Computed values

tetragonal MoSi2
functional: r2SCAN
DOS near E_F (about ±0.2 eV): 0.073 states/eV per atom

ordered Ge0.25Si0.75C (Cm), +2% (001) biaxial strain, out-of-plane dimension fixed
functional: PBE
DOS near E_F (about ±0.2 eV): 0.161 states/eV per atom
E_strain: 9.680 meV per atom
⟨σ_∥⟩ (tension positive): 6.580 GPa

IrLi2O6Os (R-3)
functional: revPBE
DOS near E_F (about ±0.2 eV): 0.440 states/eV per atom

ordered Ta0.2Nb0.8C (P-6m2)
functional: optB88-vdW
DOS near E_F (about ±0.2 eV): 0.796 states/eV per atom

LaNiO4Sc (I4mm), at 4 gigapascals
functional: PBE
DOS near E_F (about ±0.2 eV): 0.262 states/eV per atom
spin polarisation in the vicinity of the Fermi level: -60.37 %
largest on-site spin moment: 0.390 μB

Cu4NiPdSn2 (Pmm2)
functional: PBE
DOS near E_F (about ±0.2 eV): 0.393 states/eV per atom

Fe3Mn3Sn2 (P-6m2)
functional: LAK
DOS near E_F (about ±0.2 eV): 0.726 states/eV per atom
spin polarisation in the vicinity of the Fermi level: -32.19 %
largest on-site spin moment: 3.153 μB

AlNaPt3 (P6/mmm), uniaxially strained by +1% along [0001]
functional: PBE
remark: doubtful
DOS near E_F (about ±0.2 eV): 0.333 states/eV per atom

beta′-AgZn (Pm-3m), +0.5% uniaxial strain along [111]
functional: WC
DOS near E_F (about ±0.2 eV): 0.251 states/eV per atom
average band velocity magnitude at E_F: 14.00 10⁵ m/s

AlMn3 (I4/mmm), +2% (001) biaxial strain
functional: r2SCAN
DOS near E_F (about ±0.2 eV): 0.591 states/eV per atom
average band velocity magnitude at E_F: 2.812 10⁵ m/s
spin polarisation in the vicinity of the Fermi level: -60.26 %
largest on-site spin moment: 3.724 μB

CW (R3m)
functional: rev-vdW-DF2
DOS near E_F (about ±0.2 eV): 0.423 states/eV per atom
average band velocity magnitude at E_F: 4.434 10⁵ m/s

Cr (Fm-3m)
functional: WC
DOS near E_F (about ±0.2 eV): 1.760 states/eV per atom
average band velocity magnitude at E_F: 3.313 10⁵ m/s